First-principles data

CH₂N(CH₂)CHC(CH₂)O* dissociation into CH₂NCHC(CH₂)O* and CH₂* on Cu(111) | harmonic transition-state theory on RPBE//rev-vdW-DF2 | log10 of the rate constant of the forward reaction in s⁻¹ at 200 °C -1.7 | log10 of the rate constant of the forward reaction in s⁻¹ at 300 °C 1.1 | log10 of the rate constant of the forward reaction in s⁻¹ at 400 °C 3.0 | log10 of the site-normalized backward rate constant in s⁻¹ at unit coverages, 300 °C 4.1
*HCOOH → *HCOO + *H over Ru(10-11) | rev-vdW-DF2 (remark: not checked against measurements) | ΔE of reaction with adsorbates at infinite separation -1.04 eV
NiSi₂ (Fm-3m), freestanding 0.62 nm thick membrane with (111) surface orientation, made, 6-atomic-layer slab, both surfaces Si-terminated, unrelaxed spacing of 0.78 Å to the subsurface Ni layer, ordered N adlayer (8 atoms/nm²) on the top surface, T = 300 K, transport along [10-1] | PBEsol on rescaled r2SCAN geometries (remark: not checked against measurements; for the clean film: a slightly lower magnetic state may exist) | G_bal/G_bal,clean along the same crystal direction 0.649
S-vacancy defect in a free-standing WS₂ monolayer (2H, tensile strain εxx = εyy = 4%) | r2SCAN+rVV10 (remark: such values missed their lab check) | transition level ε(-1/0) measured from the VBM 1.21 eV | transition level ε(-1/0) measured down from the CBM -0.19 eV | position of the 0/-1 defect transition level relative to E_vac -4.48 eV
c-In₂O₃, In-site Cu, In(S₆) site, q = +2, without phonon-carrier scattering, n_def = 1e20 cm⁻³ | PBEsol (partly with r2SCAN force constants) + T-matrix and Boltzmann transport (remark: the same calculation in r2SCAN missed its lab check on dopants that give free carriers; sensitive to a small gap between the defect's levels) | phonon thermal conductivity at 300 K with the defect's mass mismatch but unchanged force constants 12.5 W/mK
the gas-phase silylation GaF3 + Si2H6 → Ga(SiH3)F2 + SiH3F | ωB97M-V//ωB97X-D3(BJ) (remark: not checked against measurements) | 298 K reaction enthalpy -100.8 kJ/mol | Gibbs free energy of reaction at 100 °C and 1 bar -109.3 kJ/mol | Gibbs free energy of reaction at 200 °C and 1 bar -110.9 kJ/mol | Gibbs free energy of reaction at 300 °C and 1 bar -112.5 kJ/mol | Gibbs free energy of reaction at 400 °C and 1 bar -113.9 kJ/mol
Cl2 adsorbed on W(110), with half a layer of O in threefold hollows (2×1), coverage 0.88 per nm², reacted: split into 2 × Cl (on W), 1 Cl-Cl bond opened | rev-vdW-DF2 | shortest adsorbate–surface Cl–W distance 2.48 Å
Ga-doped antipolar orthorhombic Pbca Hf₀.₅Zr₀.₅O₂ with 6.25% Ga on the cation sites and 1.56% charge-compensating O vacancies on the O sites, epitaxially strained to the (001) plane of the polar phase at 0% biaxial strain, in its own lowest-energy orientation, single Hf₁₅Zr₁₅Ga₂O₆₃ SQS | r2SCAN+rVV10 | Ga effective coordination number 5.1 | average bond distance of Ga to its bonded neighbors 1.986 Å | Hf effective coordination number 6.8 | average bond distance of Hf to its bonded neighbors 2.132 Å | Zr effective coordination number 6.7 | average bond distance of Zr to its bonded neighbors 2.140 Å
wurtzite AlN with Zn on 12.5% of the cation sites and Hf on 12.5% of the cation sites, stress-free, one quasi-random Al36Zn6Hf6N48 cell, uniform polarization reversal through the layered hexagonal structure | HSE06 on r2SCAN+rVV10 geometries | calculated Eg (at the transition state) 2.47 eV
the reaction Rh(Me-amd)* → Rh(CH3NC(CH3)NCH2)* + H* on Al/Rh-terminated RhAl(110), Me-amd: N,N'-dimethylacetamidinate | optB88-vdW//rev-vdW-DF2 (remark: this method puts whole depositions too far uphill) | ΔE of reaction with adsorbates at infinite separation -0.12 eV
gas-phase dissociation GeMe3(OSiH3) → GeMe2(OSiH3) + CH3 | PBE0-D3(BJ)//ωB97X-D3(BJ) (remark: not checked against measurements) | bond strength (BDE, 0 K) 3.35 eV
a-InGaZnO (In:Ga:Zn = 3:1:2), O atom (bonded to 1 In, 1 Ga and 1 Zn; 2.95 Å from the defect) at interstitial H (charge +1; as a hydroxyl; nearest metals Ga at 2.7 Å, In at 2.8 Å, In at 2.8 Å, In at 2.8 Å and Zn at 2.9 Å) | r2SCAN (remark: such values missed their lab check; a learned potential made the glass; includes a lasting rearrangement of the glass) | electric quadrupole coupling constant C_Q of the O-17 nucleus 5.11 MHz | ηQ 0.51